Simulation summary

GaTaO4 (Cmmm, #65), N substituting for O (NO) (next to 1 Ga and 2 Ta), 1 in 16 by rMS-RPBEl → cell spin magnetic moment 1 μB, maximum spin magnetic moment on a single atom 0.537 μB